First-principles data

## HfTa5N10 (hafnium tantalum nitride) (Amm2, #38)
r2SCAN results
bulk modulus B: 243 GPa

## Ni-Cu-Al compound Ni4Cu4Al (I4/mmm, #139)
r2SCAN results
bulk modulus B: 188 GPa

## GeSb6Te (Pm, #6)
r2SCAN+rVV10 results
bulk modulus B: 39 GPa

## Sn5O6 (tin oxide) (Cc, #9)
r2SCAN results
bulk modulus B: 24 GPa

## Ti3CN (P3112, #151)
r2SCAN results
bulk modulus B: 197 GPa

## Na2CrGe8Te11 (P1)
r2SCAN results
bulk modulus B: 27 GPa

## Al32AsP31 (Pm, #6)
r2SCAN results
bulk modulus B: 88 GPa

## Y3RhSb3 (P3m1)
r2SCAN results
bulk modulus B: 75 GPa

## Y2CoSiI2 (R3m, #160)
r2SCAN results
bulk modulus B: 23 GPa

## CoNiBeSi (cobalt nickel beryllium silicide) (P4mm, #99)
r2SCAN results
bulk modulus B: 215 GPa

## Sr2Pt6Si (strontium platinum silicide) (R-3m, #166)
r2SCAN results
bulk modulus B: 146 GPa

## MgAl6GeP8 (Pmn21, #31)
r2SCAN results
bulk modulus B: 85 GPa